Compound & Case & Theory & Remark & Result \\
\hline
low-density non-crystalline InGaZnO4 (mass density 5.24 g/cm³) & O atom (bonded to 1 Ga and 2 Zn; 3.04 Å from the defect) at interstitial H (charge -1; as H on metal; nearest metals Zn at 1.6 Å, Zn at 1.7 Å, Ga at 3.0 Å, In at 3.1 Å and Zn at 3.1 Å) & HSE06 on r2SCAN geometries & such values missed their lab check; a learned potential made the glass; usually not the lowest form at this charge; includes a lasting rearrangement of the glass; the sign means little, as η is near 1 & ¹⁷O QCC (C_Q) 4.78 MHz \\
amorphous multicomponent oxide with In, Ga and Zn cations in a mole ratio of 1:3:2 & O atom (neighbours Ga at 1.88 Å (which has 3 O), Ga at 1.96 Å (4 O), In at 2.24 Å (6 O), In at 2.43 Å (6 O); 2.19 Å from the defect) at an O vacancy holding one H (charge +1; as H on metal; the missing O was bonded to 2 Ga and 1 Zn; nearest metals Ga at 1.7 Å, Zn at 1.9 Å, Ga at 2.1 Å, Ga at 2.9 Å and In at 3.5 Å) & LAK on r2SCAN geometries & such values missed their lab check; a learned potential made the glass & ¹⁷O QCC (C_Q) 1.93 MHz; η (EFG) 0.27 \\
amorphous multicomponent oxide with In, Ga and Zn cations in a mole ratio of 2:3:1 & O atom (bonded to 1 In, 1 Ga and 1 Zn at 1.83 to 2.12 Å), quenched, defect-free, sample ID 2 & HSE06 on r2SCAN geometries & such values missed their lab check; a learned potential made the glass & ¹⁷O QCC (C_Q) 4.82 MHz \\
amorphous Ga-Zn-O with Ga:Zn = 5:1 & O atom (bonded to 2 Ga and 1 Zn; 3.11 Å from the defect) at interstitial H (charge -1; as H on metal; nearest metals Zn at 1.7 Å, Ga at 1.7 Å, Zn at 3.1 Å, Ga at 3.2 Å and Zn at 3.2 Å) & LAK on r2SCAN geometries & such values missed their lab check; a learned potential made the glass; usually not the lowest form at this charge; includes a lasting rearrangement of the glass & ¹⁷O QCC (C_Q) 4.37 MHz \\
amorphous In-Ga-O with In:Ga = 1:1 & O atom (bonded to 2 In and 1 Ga at 1.88 to 2.12 Å), quenched, defect-free, sample ID 1 & r2SCAN with semicore states & such values missed their lab check; a learned potential made the glass & ¹⁷O QCC (C_Q) 5.91 MHz \\
amorphous multicomponent oxide with In, Ga and Zn cations in a mole ratio of 1:2:1 & O atom (bonded to 3 In and 1 Zn; 2.92 Å from the defect) at an O vacancy holding one H (charge -1; as H on metal; the missing O was bonded to 1 In, 2 Ga and 1 Zn; nearest metals Ga at 1.8 Å, In at 2.0 Å, In at 2.2 Å, Zn at 2.5 Å and In at 3.2 Å) & LAK on r2SCAN geometries & such values missed their lab check; a learned potential made the glass; the structure isn't a minimum in HSE06; metals trap two of the electrons, and in HSE06 such forms are almost never as stable as charge +1 & ¹⁷O QCC (C_Q) -3.24 MHz \\
amorphous multicomponent oxide with In, Ga and Zn cations in a mole ratio of 5:1:3 & O atom (bonded to 2 In, 1 Ga and 1 Zn; 3.12 Å from the defect) at an O vacancy holding two H (charge 0; as two H on metals; the missing O was bonded to 3 In and 1 Zn; nearest metals In at 1.9 Å, In at 2.5 Å, In at 2.5 Å, Zn at 2.6 Å and In at 3.6 Å) & r2SCAN & such values missed their lab check; a learned potential made the glass; the sign means little, as η is near 1 & ¹⁷O QCC (C_Q) 1.32 MHz; η (EFG) 0.94 \\
amorphous multicomponent oxide with In, Ga and Zn cations in a mole ratio of 2:1:3 & O atom (bonded to 2 In and 1 Zn; 2.36 Å from the defect) at interstitial H (charge +1; as a hydroxyl; nearest metals In at 2.3 Å, Zn at 2.5 Å, In at 2.6 Å, Zn at 3.0 Å and In at 3.1 Å) & LAK on r2SCAN geometries & such values missed their lab check; a learned potential made the glass & ¹⁷O QCC (C_Q) 4.34 MHz \\
amorphous multicomponent oxide with In, Ga and Zn cations in a mole ratio of 5:1:6 & O atom (bonded to 2 In, 1 Ga and 1 Zn; 2.96 Å from the defect) at interstitial H (charge +1; as a hydroxyl; nearest metals Zn at 2.6 Å, Ga at 2.7 Å, Zn at 2.8 Å, Zn at 2.8 Å and In at 2.9 Å) & r2SCAN & such values missed their lab check; a learned potential made the glass & ¹⁷O QCC (C_Q) -1.04 MHz; η (EFG) 0.64 \\
amorphous Ga-Zn-O with Ga:Zn = 1:1 & O atom (bonded to 2 Ga and 1 Zn; 3.27 Å from the defect) at an O vacancy (charge +2; the missing O was bonded to 1 Ga and 3 Zn; nearest metals Zn at 2.0 Å, Zn at 2.3 Å, Zn at 2.5 Å, Ga at 3.2 Å and Ga at 3.2 Å) & r2SCAN & such values missed their lab check; a learned potential made the glass; includes a lasting rearrangement of the glass & ¹⁷O QCC (C_Q) 6.79 MHz; η (EFG) 0.22 \\
amorphous In2O3 (a-In2O3) & O atom (bonded to 3 In; 2.59 Å from the defect) at interstitial H (charge -1; as H on metal; nearest metals In at 1.8 Å, In at 2.0 Å, In at 2.8 Å, In at 3.2 Å and In at 3.3 Å) & LAK on r2SCAN geometries & such values missed their lab check; a learned potential made the glass; usually not the lowest form at this charge & ¹⁷O QCC (C_Q) 5.22 MHz \\
amorphous multicomponent oxide with In, Ga and Zn cations in a mole ratio of 3:1:2 & O atom (bonded to 2 In and 2 Zn at 1.95 to 2.44 Å), quenched, defect-free, sample ID 3 & LAK on r2SCAN geometries & such values missed their lab check; a learned potential made the glass & ¹⁷O QCC (C_Q) 2.68 MHz \\